Task: estimate the transition-state theory on PBEsol result for one adsorbed Sb atom on an Ru(10-10) substrate (remark: the same calculation in r2SCAN+rVV10 missed its lab check on barriers; the prefactor is assumed, and may be tenfold off).
Answer: rate per path of hopping in the easiest direction (25 °C) 760000 s⁻¹, rate per path of hopping in the easiest direction (100 °C) 1.5e+07 s⁻¹, rate per path of hopping in the easiest direction (250 °C) 4.4e+08 s⁻¹ and rate per path of hopping in the easiest direction (400 °C) 2.9e+09 s⁻¹

Q: What does transition-state theory on RPBE with r²SCAN+rVV10's prefactor give for one adsorbed Pb atom on an W(100) substrate (remark: the same calculation in r2SCAN+rVV10 missed its lab check on barriers)?
A: The rate per path of hopping in the easiest direction (25 °C) is 44 s⁻¹, the rate per path of hopping in the easiest direction (100 °C) is 6700 s⁻¹, the rate per path of hopping in the easiest direction (250 °C) is 2.1e+06 s⁻¹ and the rate per path of hopping in the easiest direction (400 °C) is 4.9e+07 s⁻¹.